DFT results

Within r2SCAN, MoZn7 (Fm-3m) is found to have a density of states at the Fermi level of 0.27 per eV per atom. Within r2SCAN, IrNb5Ta2 (I4/mmm) is found to have an Im ε_inter at ħω = 3 eV of 18 and an Im ε_inter at ħω = 5 eV of 17. Within r2SCAN, Ag4Al2Mg3 (C2/m) is found to have an average volume per atom of 17.9 Å³ per atom. ScSe2Y (R-3m) was studied in r2SCAN, where its reflection dip wavelength λ_dip equals 410 nm and its reflectance at the local minimum of the reflection spectrum equals 5 %. Within r2SCAN+U, Mn2NbO12V3 (Pm) is found to have a DOS effective mass md* of the conduction band of 5.2 m0, an effective DOS Nc (T = 300 K) of 3e+20 cm⁻³, an E(next same-spin CB) − E(lowest CB) of 0.02 eV, an absolute energy difference between the majority- and minority-spin conduction band edges of 0.22 eV, a hole effective mass mp* of 1.5 m0 and a valence band DOS mass of 1.3 m0. Within r2SCAN, Mg3Ni2Cu (Cmmm) (remark: metallic, and in good metals electrons carry most of the heat) is found to have a B/G ratio of 2.65, a longitudinal speed of sound of 5.23 km/s, a transverse acoustic velocity of 2.62 km/s, an average speed of sound of 2.94 km/s, a Debye temperature (ΘD) of 362 K and a minimum lattice thermal conductivity κ_min of 0.99 W/mK. Ga2Mg6N (Fm-3m) was studied in r2SCAN, where its Im ε_inter at ħω = 3 eV equals 17 and its Im ε_inter at ħω = 5 eV equals 3.7. Co3Sc2Ti (Cmmm) was studied in r2SCAN, where its compression modulus equals 119 GPa.